{"compound": "Cu", "space_group": "Fm-3m", "system": "ordered alloy formed by replacing 1 out of every 16 Cu atoms with La, charge-neutral Cu15La supercell (Im-3m) under uniaxial tensile stress along [110]", "method": "PBEsol", "true stress at 1% tensile strain [GPa]": 0.70, "true stress at 2.5% tensile strain [GPa]": 1.39, "true stress at 3.8% tensile strain [GPa]": 1.70, "true stress at 4.4% tensile strain [GPa]": 1.74, "true stress at 5% tensile strain [GPa]": 1.81, "true stress at 5.3% tensile strain [GPa]": 1.77}
{"compound": "bare Ta(110) slab", "system": "F atom (bonded to 3 Ta of the surface; one of 2 alike) of reacted XeF2 (split into Xe (with no bond to the surface) and 2 × F (on Ta)), coverage = 0.81/nm2", "method": "RPBE ΔSCF on r2SCAN+rVV10 geometries", "remark": "not checked against measurements; other products may be lower", "ΔBE(F 1s) vs. F bonded to Xe in XeF2(g) (adsorbate-free surface work function Φ added) [eV]": -1.29}
{"compound": "wurtzite GaN", "space_group": "P63mc", "system": "As on N's site next to Mn on Ga's site, in its lowest form at each charge", "method": "HSE06", "remark": "not checked against measurements", "relaxation volume for q = -1, EF at the VBM [Å3]": 20.4, "relaxation volume at charge -1, Fermi level at the bottom of the conduction band [Å3]": 14.3, "rate of change of the formation energy with equibiaxial tensile strain in (001), charge -1, Fermi level at the top of the valence band [meV/%]": -395, "linear coefficient of E_f(ε) for uniaxial stress in the [100] direction, ε > 0 in tension, charge state -1, εF at the VBM [meV/%]": -134}
{"compound": "hexagonal TaB2", "space_group": "P6/mmm", "system": "interstitial Mg (Mg_i) diffusion", "method": "PBEsol on r2SCAN geometries", "remark": "not checked against measurements", "Em in the (001) plane [eV]": 3.07, "upper bound on the 3D migration barrier [eV]": 3.35, "solution energy at the highest saddle point, relative to bulk Mg [eV]": 13.00, "E_int − E_min, with E_int for the true interstitial and E_min for the lowest-energy form, on a host site [eV]": 2.71, "migration barrier for purely interstitial diffusion, without occupying a host lattice site [eV]": 0.37}
{"compound": "indium zinc oxide (amorphous, 1 In per 5 Zn)", "system": "O atom (bonded to 1 In and 3 Zn; 3.16 Å from the defect) at an O vacancy (charge 0; the missing O was bonded to 1 In and 3 Zn; nearest metals Zn at 1.7 Å, Zn at 1.9 Å, Zn at 2.0 Å, In at 2.6 Å and Zn at 3.1 Å)", "method": "HSE06 on r2SCAN geometries", "remark": "such values missed their lab check; a learned potential made the glass; it may ionize in a larger cell", "nuclear quadrupole coupling constant C_Q of ¹⁷O [MHz]": 2.43}
{"compound": "isolated Mo adatom on Al(111) with 25% Ru in the top layer", "method": "transition-state theory on r2SCAN+rVV10", "remark": "not checked against measurements; the adatom is metastable, as it's lower once it enters or rearranges the surface; a lower route may have been missed; the adatom is partly embedded, or the surface buckles under it; functionals disagree on its spin; the added element's arrangement is assumed; the prefactor is assumed, and may be tenfold off", "adatom-surface atom exchange rate per path at 25 °C [s⁻¹]": 31, "adatom-surface atom exchange rate per path at 100 °C [s⁻¹]": 6200, "adatom-surface atom exchange rate per path at 250 °C [s⁻¹]": 2.6e+06, "adatom-surface atom exchange rate per path at 400 °C [s⁻¹]": 7.3e+07}
{"compound": "the aqueous cleavage of the Si-O bond of Si(OH)F2-OSiH3 (a cluster model of SiO2) by water", "system": "2 further explicit waters, in pure water, associative path", "method": "r2SCAN-D4/SMD//B3LYP-D4", "remark": "this method missed its lab check; the change with temperature is unreliable", "common logarithm of the transition-state theory (TST) rate per bond per second in pure water at 80 °C": 4.2, "common logarithm of the transition-state theory (TST) rate per bond per second in pure water at 160 °C": 4.3}
{"compound": "cubic MgO", "space_group": "Fm-3m", "system": "Cl_O, defect charge of +1", "method": "PBEsol (partly with r2SCAN force constants) + T-matrix", "remark": "not checked against measurements; the defect's scattering is probably a little low; a charged defect's resonance can depend on the cell's size", "lowest frequency of resonant phonon scattering, identified from phase shifts, sharp or broad [THz]": 6.9}
{"compound": "elementary reaction cyclo[CH2CH2CH2CH2CH2CH2CH2CH]_ads → cyclo[CH2CH2CH2CH2CH2CH2CHCH]_ads + H_ads over Al/Cu-terminated eta2-CuAl(001) (axis setting b < c < a)", "method": "harmonic transition-state theory on rev-vdW-DF2", "remark": "this method missed its lab check on barriers", "log10(k1/s⁻¹), forward step, T = 200 °C": 3.2, "log10(k1/s⁻¹), forward step, T = 300 °C": 4.9, "log10(k1/s⁻¹), forward step, T = 400 °C": 6.2, "log10 kb (s⁻¹ per site, unit coverages) at 300 °C": 5.4}
{"compound": "non-crystalline In–Ga–Zn oxide with [In]:[Ga]:[Zn] = 5:1:6", "system": "In atom (with a share of the trapped electrons; neighbours O at 2.10, 2.14 and 2.30 Å; nearest metal Zn at 2.93 Å; 1.77 Å from the defect) at an O vacancy (charge 0; the missing O was bonded to 1 In and 3 Zn; nearest metals In at 1.8 Å, Zn at 1.9 Å, Zn at 2.1 Å, Zn at 2.7 Å and Zn at 3.7 Å)", "method": "LAK ΔSCF on r2SCAN geometries", "remark": "not checked against measurements; a learned potential made the glass", "ΔBE(In 3d) relative to the In mean in the defect-free film [eV]": -0.07}
{"compound": "HfO2", "space_group": "Pca21", "system": "Mg on Hf's site next to Mg on Hf's site, charge -1, spin 1/2, about C1 symmetry", "method": "HSE06", "remark": "this charge is never the stable one; the electron may be partly the host's own", "total net spin on hafnium atoms [electrons]": 0.00, "total net spin on magnesium atoms [electrons]": 0.01, "total net spin on oxygen atoms [electrons]": 0.99}
{"compound": "a-Si2N2O with 1.7 NH2/nm², 3.4 OH/nm² and 3.4 NH/nm²", "system": "surface N atom (bonded to 2 H and Si, and to Hf of the adsorbate; donating an H bond to O; 0.5 Å below the adsorbate-free surface's top heavy atom; one of 2 alike) beside intact adsorbed HfF4, coverage = 0.85/nm2", "method": "r2SCAN on r2SCAN+rVV10 geometries", "remark": "one small patch, and a learned potential made the glass; the surface is metastable, as it has a lower form", "ground-state q_Bader(N) [e]": -1.68, "N Bader charge (core-hole state, incl. hole charge) [e]": -1.47}
{"compound": "P-3m1 HfS2 doped with 6.2×10^20 cm^-3 As on S sites (2.08% substitution)", "system": "bulk layered material, ordered neutral dopants, lattice constants fixed at pristine r2SCAN+rVV10 values, SOC neglected", "method": "LAK on r2SCAN+rVV10 geometries", "remark": "not checked against measurements", "change in energy on doping of the lowest minority-spin level arising from the splitting of the conduction band edge [eV]": -0.007, "minority-spin spectral weight of the lowest CBM sublevel [%]": 85, "doping-induced conduction-band-edge shift ΔEc for the second-lowest split component (minority spin) [eV]": 0.183, "host CBM character of the second-lowest CBM-derived minority-spin level [%]": 9}
{"compound": "gaseous Sb(NMe2)3", "system": "name: tris(dimethylamido)antimony", "method": "G0W0@ωB97X-D3(BJ)//ωB97X-D3(BJ)", "remark": "not checked against measurements", "BE of occupied level 20 (levels counted from the highest, degeneracies grouped) [eV]": 27.2}
{"compound": "SiH3N(CH3)2 on Ni/Si-terminated NiSi(111) with preadsorbed acac (1.9 nm⁻²)", "system": "1.54 nm² cell, acac: acetylacetonate", "method": "RPBE//rev-vdW-DF2", "remark": "the same calculation in rev-vdW-DF2 missed its lab check on clean surfaces; an adsorbed state may be short-lived", "adsorption energy, with more negative values meaning stronger binding [eV]": 0.45}
{"compound": "tetragonal MgZnSe2", "space_group": "P-4m2", "system": "Cu_Zn, atomically ordered alloy", "method": "HSE06", "remark": "less sure for a partly filled d or f shell; a charge may not be stable; the host's gap may be too narrow; this method missed its lab check", "(0/+) level relative to the valence band maximum [eV]": 0.03, "(0/+) level's depth below the conduction band minimum [eV]": 2.91}
{"compound": "4H-SiC", "system": "O_C-S_C, ground-state structure at each charge state q", "method": "DD-r2SCAN", "remark": "not checked against measurements", "min eig(Pij), elastic dipole tensor, q = +2, EF − E_VBM = 0 (positive for expansion) [eV]": 2.3, "intermediate principal value of the elastic dipole tensor (positive = expansive) for charge state +2, Fermi level at the VBM [eV]": 11.6, "largest principal value of the elastic dipole tensor in charge state +2 with the Fermi level at the VBM (positive for lattice expansion) [eV]": 32.2}
{"compound": "the reaction Zr(N(CH3)2)3(Cp)* → Zr(CH3NCH2)(N(CH3)2)2(Cp)* + H* on Al-terminated D023-ZrAl3(110)", "method": "RPBE//rev-vdW-DF2", "remark": "the reactant is unbound in this method, so this means little", "activation energy from the adsorbed reactant [eV]": 1.06}
{"compound": "amorphous MgSiO3 network", "system": "reaction Si-O + HCl → Si-Cl + H-O of one molecule with one Si-O bond, mean from a sample of 3 typical bonds", "method": "rev-vdW-DF2 on r2SCAN+rVV10 geometries", "remark": "the same calculation in r2SCAN+rVV10 missed its lab check on reaction energies; a learned potential made the glass; the search is unsure in glasses with a metal; many such bonds gave no path", "ΔEr with respect to the isolated gas molecule and the empty glass host (exothermic if < 0) [eV]": 1.30}
{"compound": "alpha-quartz SiO2", "system": "Al_Si-Ga_Si, charge -1, spin 1/2, about C1 symmetry, nucleus: Al with 4 O at 1.70 to 1.82 Å, part of the defect, 1.82 Å from the atom with the most spin", "method": "r2SCAN on HSE06 geometries", "remark": "the isotropic part lacks core polarization", "isotropic hyperfine parameter a for ²⁷Al [MHz]": -26.8, "b(²⁷Al) = (A∥ − A_iso)/2 [MHz]": 1.01}
{"compound": "Zr interstitial in a-Si3N4", "system": "defect charge 0, energetically preferred site of each cell, arithmetic mean over cells", "method": "HSE06 on r2SCAN geometries", "remark": "not checked against measurements; a learned potential made the glass; the guest binds to a flaw of the glass in some cells", "solution energy with a gas-phase Zr atom as reference [eV]": -6.24}
{"compound": "cubic Al3Sc", "space_group": "Pm-3m", "system": "randomly distributed substitutional Cl on Al sites, 4% of Al sites, equivalent to 2.9 per 100 total lattice sites", "method": "PBEsol", "Fermi-level DOS per atom [states/(eV atom)]": 0.36}
{"compound": "indium gallium oxide (amorphous, 1 In per 5 Ga)", "system": "O atom (neighbours Ga at 1.77 Å (which has 4 O), Ga at 1.82 Å (3 O); 2.96 Å from the defect) at an O vacancy (charge 0; the missing O was bonded to 3 Ga; nearest metals Ga at 1.5 Å, Ga at 1.5 Å, Ga at 3.4 Å, Ga at 3.7 Å and Ga at 3.7 Å), 1 eV broadening, energies calibrated against the measured ZnO peak", "method": "r2SCAN with a full core hole", "remark": "such values missed their lab check; a learned potential made the glass; includes a lasting rearrangement of the glass", "O K-edge NEXAFS peak position (5th of 5) [eV]": 546.6}
{"compound": "Si on S's site in free-standing monolayer 1T-PtS2", "method": "r2SCAN+rVV10", "remark": "the same atoms are lower as another defect; a lower bound, as the guest's own compounds aren't counted; not checked against measurements", "neutral dopant formation energy in Pt-rich conditions with diamond-structure Si as the dopant reference [eV]": 0.90, "neutral dopant formation energy in S-rich conditions with diamond-structure Si as the dopant reference [eV]": 1.45}